## free-standing (111) slab of nonpolar orthorhombic (Pbcn) HfO2 with 5 cation layers, indexed on a 4.9 × 5.7 × 5.2 Å cell, at -3% biaxial strain, bare
PBEsol on r²SCAN+rVV10 geometries results
remark: not checked against measurements; the film left that phase as it relaxed, and what it became depends on the search
excess energy per surface area (mean of both faces, relative to the equally strained crystal): 1.022 J/m²
energy relative to the bulk monoclinic (P21/c) phase without strain: 484.1 meV per cation
magnitude of the difference between its faces' vacuum levels: 0.00 eV

## an isolated pair of neutral Sr and Hg atoms, lowest electronic state found, head-on collision, by centre-of-mass energy
scalar-relativistic ωB97M-V results
remark: not checked against measurements
distance of closest approach (at 1000 eV): 0.724 Å
distance of closest approach (at 3000 eV): 0.526 Å

## Hf(OiPr)4 adsorbed on bare Ru(0001), coverage 0.63 per nm², intact
vdW-DF2 results
shortest bond from adsorbate Hf to surface Ru: 2.69 Å

## nitrogen at the coincidence-lattice interface of molybdenum (110) with the titanium-terminated (111) face of TiN, one solute atom per 0.98 nm², matched at 14:13 surface cells, rotated by 0.8°, TiN strained by 0.2% and -2.7%
RPBE results
remark: the same calculation in r2SCAN missed its lab check; an idealized interface, with no sites tried inside the TiN
Rice-Wang change in the work of separation per solute atom (negative if embrittling) (solute on the Mo fracture surface): 0.11 eV

## cubic zinc telluride, substitutional Hf impurity at the Zn site (Hf_Zn)
r²SCAN+rVV10 results
distance from the Hf atom to its nearest neighbour, Te (charge +1): 2.77 Å
displacement of the Hf atom from the lattice site (charge +1): 0.06 Å
distance from the Hf atom to its nearest neighbour, Zn (charge -1): 2.65 Å
displacement of the Hf atom from the lattice site (charge -1): 0.32 Å
distance from the Hf atom to its nearest neighbour, Zn (charge -2): 2.65 Å
displacement of the Hf atom from the lattice site (charge -2): 0.64 Å

## an antiparallel bilayer of HfSe2 in AbC AcB stacking, at +2% biaxial strain, sites lettered from the bottom, anions in capitals
optB86b-vdW results
remark: not checked against measurements
valence band maximum relative to the vacuum above: -5.740 eV
conduction band minimum relative to the vacuum above: -5.084 eV

## gas-phase reaction Si(CH3)3(OCH3) + Si(O)(OSiH3)3 → Si(CH2)(CH3)2(OCH3) + Si(OH)(OSiH3)3, second reactant: a molecular model of a non-bridging oxygen, which is an Si-O radical; surface modeled: silica
transition-state theory with Eckart tunneling on PBE0-D3(BJ)//ωB97X-D3(BJ) results
remark: not checked against measurements; overstated, as the saddle lies below the reactants
log10 of the rate constant in cm³ molecule⁻¹ s⁻¹ (100 °C, high-pressure limit): -13.7
log10 of the rate constant in cm³ molecule⁻¹ s⁻¹ (200 °C, high-pressure limit): -14.5
log10 of the rate constant in cm³ molecule⁻¹ s⁻¹ (300 °C, high-pressure limit): -15.0
log10 of the rate constant in cm³ molecule⁻¹ s⁻¹ (400 °C, high-pressure limit): -15.3

## NO overlayer on Mo(111), 1.2 nm² cell
rev-vdW-DF2 results
remark: the surface itself rearranges; at best metastable in rev-vdW-DF2; a forced packing, past saturation
work function (17.5 per nm²): 6.06 eV
mean Bader charge per adsorbate (17.5 per nm²): -0.72 e

## gas-phase dissociative ionization e⁻ + SiF4(py) → SiF4⁺ + pyridine + 2 e⁻, py: pyridine
PBE0-D3(BJ)//ωB97X-D3(BJ) results
remark: not checked against measurements
thermochemical threshold energy at 0 K: 15.35 eV

## SiN(CH3)2 adsorbed on Si-terminated CoSi2(111)
optB88-vdW//rev-vdW-DF2 results
remark: the same calculation in rev-vdW-DF2 missed its lab check
formation energy (against CH4(g), NH3(g), SiH4(g) and H2(g)): 0.80 eV

## gas-phase dissociation GaH(OtBu) → Ga(OtBu) + H
ωB97M-V//ωB97X-D3(BJ) results
remark: not checked against measurements
bond dissociation energy at 0 K: 1.00 eV

## prereaction adduct in the vapor-phase silylation IrCl3 + Si2H6 → Ir(SiH3)Cl2 + SiH3Cl, triplet
ωB97X-D3(BJ) results
Si-Cl distance (bond that the reaction forms): 3.35 Å
Si-Cl Mayer bond order (bond that the reaction forms): 0.06

## gas-phase dissociative ionization e⁻ + Ge(vinyl) → Ge⁺ + C2H3 + 2 e⁻
ωB97M-V//ωB97X-D3(BJ) results
remark: not checked against measurements
thermochemical threshold energy at 0 K: 10.67 eV

## interstitial O at the coincidence interface of Si-terminated CoSi2(111) with two sheets of graphene, most stable interstitial site, one solute atom per 1.10 nm², matched at 3:7 surface cells, rotated by 10.9°, graphene strained by 0.1% and 0.1%
r²SCAN+rVV10 results
remark: not checked against measurements; an idealized interface, with no sites tried inside the graphene
segregation energy from an interstitial site in bulk CoSi2 (negative if bound): -1.47 eV

## gas-phase electron-impact dissociative ionization e + BCl2(OH2) → BCl2⁺ + H2O + 2e
r²SCAN-D4//ωB97X-D3(BJ) results
remark: not checked against measurements
thermochemical threshold energy at 0 K: 7.84 eV

## amorphous In-Ga-Zn-O (In:Ga:Zn = 2:2:1), O atom (bonded to 3 In; 3.28 Å from the defect) at interstitial H (charge -1; as H on metal; nearest metals Ga at 1.8 Å, In at 1.9 Å, Ga at 2.8 Å, In at 3.1 Å and In at 3.3 Å)
LAK on r²SCAN geometries results
remark: such values missed their lab check; a learned potential made the glass; usually not the lowest form at this charge
quadrupole coupling C_Q of ¹⁷O: 4.05 MHz

## the Σ99 (771)[1-10] symmetric tilt grain boundary in diamond-cubic Si
DFT (r2SCAN) results
remark: from thin grains and few k-points, so it can be tenths of an eV off; a lower structure may exist; may depend on the cell's size
theoretical band gap: 0.65 eV

## O-vacancy defect near the interface of an amorphous ZrO2 film on amorphous Al2O3, 0.6 Å into the amorphous ZrO2 from interface 1, total charge +1, reaction: H in the O vacancy → the vacancy + H on a nearby anion
HISS results
remark: one path at one site in one model; not checked against measurements
forward barrier: 2.61 eV
reverse barrier: 0.50 eV
reaction energy (final less initial state): 2.11 eV

## 4H-silicon carbide, substitutional Mg impurity at the C site (Mg_C), 4H polytype, quasi-cubic (k) C site, neutral, Mg relaxed off the site, like an interstitial beside a vacancy, averaged over directions
r²SCAN + T-matrix and Boltzmann transport results
remark: this method missed its lab check
lattice thermal conductivity at 300 K (1e17 defects/cm³): 427 W/(m K)
lattice thermal conductivity at 300 K (1e18 defects/cm³): 412 W/(m K)
lattice thermal conductivity at 300 K (1e19 defects/cm³): 322 W/(m K)
lattice thermal conductivity at 300 K (1e20 defects/cm³): 165 W/(m K)

## first intermediate in the aqueous cleavage of the Sn-O bond of Sn(OH)3-OZn(OH)(H2O)2 (a cluster model of an oxide of In, Ga, Zn or Sn, such as IGZO or ITO) by H2O2 (keeping its O-O bond), 3 further explicit waters, etchant at 1 mol/L, a path on which the metal first binds the new group; at this point: with the bond whole and a new group other than water on the metal
ωB97M-V/SMD//B3LYP-D4 results
Sn-O Wiberg bond order (bond to the leaving group): 0.42
intrinsic atomic orbital charge on the central Sn: 1.91 e
intrinsic atomic orbital charge on the leaving O: -0.99 e

## amorphous Si4O5N2 network, one NO molecule, at one cell's lowest site, centred 2.69 Å from the nearest atom of the undisturbed glass, closest contact N to O 2.72 Å, at rest
r²SCAN+rVV10 results
remark: a learned potential made the glass; the search can miss sites where the gas takes an electron or reacts
Bader charge of the molecule: -0.02 e
share of the free molecule's spin that stays on it: 0.97
bond length in the molecule: 1.168 Å
largest displacement of an atom of the glass: 0.10 Å
strain energy of the glass: 0.03 eV

## a-Si3N4 with an areal density of 4.3 per nm² for NH2 and 4.3 per nm² for NH, reaction [C5H7O2]* + Mo(NtBu)2(NMe2)2 → NMe2* + [C5H7O2]Mo(NtBu)2(NMe2) (Mo(NtBu)2(NMe2)2 = bis(tert-butylimido)bis(dimethylamido)molybdenum) at a full inhibitor layer of acetylacetone (enol) (bound by Hacac + NH2* → C5H7O2* + NH3; 3.4 per nm²), 1.16 nm² cell, gas at 10 Pa
transition-state theory on ωB97M-V//r²SCAN+rVV10 results
remark: not checked against measurements; crowded by its periodic images; from a constrained structure, not a true saddle; its edge-sharing tetrahedra may be unusually reactive; one patch of a glass that a learned potential made; the final products' energy is unknown; the slab has a lower form; with estimated vibrations
log10 of the net rate per site in s⁻¹, ignoring competing reactions (150 °C): -59.6
log10 of the net rate per site in s⁻¹, ignoring competing reactions (250 °C): -49.2
log10 of the net rate per site in s⁻¹, ignoring competing reactions (350 °C): -42.1

## fluorine incorporated in place of oxygen in an amorphous Ga-Zn-O network (Ga-to-Zn ratio of 5 to 1), at an O site originally bonded to Ga at 1.79 Å, Ga at 1.88 Å, Ga at 1.91 Å
DFT (r2SCAN) results
remark: a learned potential made the glass; not checked against measurements; one site in one model
transition level below conduction band (+1/-1): 0.44 eV

## gas-phase reaction SbH2(OSiMe3) → SbH + SiMe3(OH)
ωB97M-V//PBE0-D3(BJ) results
remark: not checked against measurements
reaction enthalpy at 298 K: 101.8 kJ/mol
Gibbs energy of reaction at 298 K and 1 bar: 60 kJ/mol
Gibbs energy of reaction at 500 K and 1 bar: 28 kJ/mol
Gibbs energy of reaction at 700 K and 1 bar: -3 kJ/mol